Computed values

compound	symmetry	system	theory	remark	electron effective mass [electron masses]
LiBO2	P21/c	-	GGA-PBEsol	-	0.63
K2Si2O5	I4_1/a	(110)-plane biaxial strain: -2%	GGA-PBEsol	-	0.52
Al3InO6	R3	-	GGA-PBEsol	-	0.36
ZrSi3O8	P-4m2	-	GGA-PBE	doubtful	1.54
YLuO3	P3m1	-3% biaxial strain in the (0001) plane, other dimensions held	SCAN	doubtful	0.83
LaYO3	P3m1	-	mBJ	doubtful	5.22
Pb4SSe3	Pmm2	-	GLLB-SC	doubtful	0.18
GaLiO2	P4/mmm	-1.6% uniaxial strain parallel to [001]	PW91	-	0.22